Simulation summary

When an yttrium dopant on a scandium site (Y_Sc) in NaScSe2O6 (Pnma, orthorhombic) (site fraction 1/4) is calculated with r²SCAN, the lattice constant a is 12.85 Å, the lattice constant b is 5.538 Å, the lattice constant c is 8.270 Å, the mean distance from the doped site to its 6 nearest neighbours is 2.242 Å and the change in volume per atom is 2.680 %. When MgW (Cmmm, orthorhombic) is calculated with PBE, the lattice constant a is 3.347 Å, the lattice constant b is 4.308 Å, the lattice constant c is 4.747 Å, the density is 10.10 g/cm³, the mean distance to the nearest neighbour is 2.728 Å and the shortest distance between two atoms is 2.728 Å. We ran r²SCAN on a tantalum dopant on a strontium site (Ta_Sr) in SrPt2 (Fd-3m, cubic) (site fraction 1/8) and found that its lattice constant a is 7.803 Å, its mean distance from the doped site to its 16 nearest neighbours is 3.258 Å and its change in volume per atom is -0.925 %. When PbSi2N4 (Cc, monoclinic) is calculated with PBE, the lattice constant a is 6.719 Å, the lattice constant b is 10.16 Å, the lattice constant c is 5.906 Å, the density is 6.255 g/cm³, the mean distance to the nearest neighbour is 1.791 Å and the β of the conventional cell is 122.7 °. We ran rev-vdW-DF2 on SnBiSbTe4 (R3m) and found that its lattice constant a is 4.404 Å, its lattice constant c is 41.75 Å, its density is 6.819 g/cm³, its mean distance to the nearest neighbour is 3.102 Å and its mean spacing of the layers is 13.92 Å. We ran PBEsol on a zirconium dopant on a titanium site (Zr_Ti) in Li2TiSiO5 (P4/nmm, tetragonal) (site fraction 1/4) and found that its lattice constant a is 6.514 Å, its lattice constant c is 4.363 Å, its mean distance from the doped site to its nearest neighbour is 1.903 Å and its change in volume per atom is 1.923 %. When InN (Cmc21, orthorhombic) (ε_biaxial = -2.25%, strain plane (11-20)) is calculated with PBEsol, the lattice constant a is 3.602 Å, the lattice constant b is 5.992 Å and the lattice constant c is 5.588 Å. When BeZn4SeTe4 (Cm, monoclinic) is calculated with PBEsol, the lattice constant a is 7.224 Å, the lattice constant b is 4.172 Å and the lattice constant c is 17.20 Å. When an oxygen dopant on a nitrogen site (O_N) in VTiCN (R3m, rhombohedral) (doped with 14.3% oxygen) is calculated with PBEsol, the lattice constant a is 2.949 Å, the lattice constant c is 14.53 Å, the mean distance from the doped site to its 6 nearest neighbours is 2.182 Å and the change in volume per atom is 0.503 %. When ordered Sn0.5Ge0.125Si0.375 (R3m, rhombohedral) (ε_biaxial = +1%, strain plane (0001)) is calculated with PBEsol, the lattice constant a is 4.266 Å and the lattice constant c is 42.05 Å. When Ni5AuZn6 (Pmmm, orthorhombic) is calculated with PBEsol, the lattice constant a is 3.371 Å, the lattice constant b is 5.359 Å and the lattice constant c is 8.048 Å. We ran PBEsol on a tin dopant on a gallium site (Sn_Ga) (site 1 of 2) in Ga2AlP3 (P3m1, trigonal) (site fraction 1/8) and found that its lattice constant a is 3.886 Å, its lattice constant c is 9.464 Å, its mean distance from the doped site to its 4 nearest neighbours is 2.526 Å and its change in volume per atom is 2.005 %.